DFT results

Bi1 In1 O2 (R-3m, no. 166) | HSE06, intrinsic part, bands filled at 300 K | spin Hall conductivity in HSE06: 84 ħ/e S/cm | spin Hall conductivity in HSE06 with the spin along its own flow: 17 ħ/e S/cm
N6 W5 (P63/mcm, no. 193) | HSE06, intrinsic part, bands filled at 300 K | spin Hall conductivity in HSE06: -59 ħ/e S/cm | spin Hall conductivity in HSE06 with the spin along its own flow: 83 ħ/e S/cm
Ag1 Al1 Hg2 Te4 (I-42m, no. 121) | HSE06, intrinsic part, bands filled at 300 K | spin Hall conductivity in HSE06: -5 ħ/e S/cm | spin Hall conductivity in HSE06 with the spin along its own flow: 0 ħ/e S/cm